When a B-on-N antisite (B_N) in h-BN (at the measured lattice, charge -1, spin 1/2, about C3v symmetry, nucleus: N with 3 B at 1.42 to 1.46 Å, 2.61 Å from the atom with the most spin, mean of 6 alike) is calculated with DFT-HSE06, the smallest-magnitude principal value of the ¹⁴N hyperfine tensor is 0.56 MHz, the principal component of A(¹⁴N) with the second-largest magnitude is -0.75 MHz, the ¹⁴N HFC tensor principal value of greatest magnitude is -1.22 MHz and the part of the ¹⁴N hyperfine constant a_iso due to core-electron spin polarization is -0.46 MHz.
We ran r2SCAN molecular dynamics on one impact of a neutral 15 eV Ar atom on pristine Ru(0001) (incident along the normal, on a line that passes 0.77 Å from Ru at the top and 1.30 Å from Ru 2.0 Å below the top, slab at 0 K) (remark: not checked against measurements; one trajectory, not a mean) and found that its final number of broken substrate bonds is 0.00.
We ran CCSD(T)//ωB97X-D3(BJ) on the gas-phase dissociative electron attachment e⁻ + SnMe3(GeH3) → SnMe3 + GeH3⁻ (remark: not checked against measurements) and found that its thermodynamic energy threshold E_thr at 0 K is 1.22 eV.
We ran r2SCAN on HSE06 geometries on Si on Hf's site next to interstitial H in HfSiO4 in I41/amd (charge 0, spin 1/2, about C1 symmetry, nucleus: O with 1 Si at 1.61 Å and 1 Hf at 2.15 Å, 2.54 Å from the atom with the most spin) (remark: this charge is never the stable one; the sign means little, as η is near 1) and found that its ¹⁷O nuclear quadrupole coupling e²Qq/h is -2.24 MHz.
We ran r2SCAN with a full core hole on an O atom (neighbours In at 2.05 Å (which has 4 O), In at 2.07 Å (5 O), In at 2.11 Å (5 O); 2.75 Å from the defect) at an O vacancy (charge 0; the missing O was bonded to 3 In; nearest metals In at 1.9 Å, In at 2.5 Å, In at 2.5 Å, In at 3.1 Å and In at 3.3 Å) in amorphous In-Zn oxide (In:Zn = 5:1) (remark: such values missed their lab check; a learned potential made the glass; it may ionize in a larger cell) and found that its change in oxygen K-edge X-ray absorption onset energy from that of the same atom without the defect is -0.36 eV and its O K-edge absorption centroid shift relative to the same atom without the defect is 0.01 eV.
When C-site In (In_C) in orthorhombic Si2CN4 in #41 (with the pure elements as reservoirs) is calculated with DFT-HSE06 (remark: not checked against measurements), the formation energy with the Fermi level at midgap is 4.19 eV, the stable charge state q at midgap EF is -1 e, the formation energy (charge +2, Fermi level at VBM) is 2.97 eV, the formation energy (charge +1, Fermi level at VBM) is 3.91 eV, the formation energy (charge 0, Fermi level at VBM) is 5.46 eV and the formation energy (charge -1, Fermi level at VBM) is 7.08 eV.
When a Ga atom (neighbours O at 1.85, 1.91, 1.99, 2.00 and 2.02 Å; nearest metal In at 3.04 Å; 2.62 Å from the defect) at interstitial H (charge +1; as a hydroxyl; nearest metals In at 2.6 Å, In at 2.6 Å, Ga at 2.6 Å, Ga at 2.7 Å and In at 3.0 Å) in amorphous In-Ga-Zn oxide (In:Ga:Zn = 3:2:1) is calculated with LAK ΔSCF on r2SCAN geometries (remark: not checked against measurements; a learned potential made the glass; without the cell's charged background, about 0.2 eV higher per unit of positive charge), the Ga 2p XPS binding energy shift vs. the mean over Ga atoms in the defect-free film is 0.06 eV.
We ran DFT (LDA) on Sc/H co-substituted polar orthorhombic HfO2, Sc at 3.12% of the cation sublattice and H at 1.56% of the anion sublattice (stress-free, one quasi-random Hf31ScO63H cell, uniform polarization reversal through the tetragonal structure) (remark: not checked against measurements) and found that its barrier height for polarization switching is 75.2 meV per formula unit, its ΔE between final and initial polarization states, E_final − E_initial, with dopants kept on their original sites is 3.0 meV per formula unit and its spontaneous polarization Ps (half the switched charge along c) is 55.5 μC/cm².